Computed values

PBE+D3(BJ) gives Sb2SeSI2 (space group Pmc21, No. 26) a formation energy referenced to the Pnma phases of SbSeI and SbSI of 4.014 meV atom⁻¹.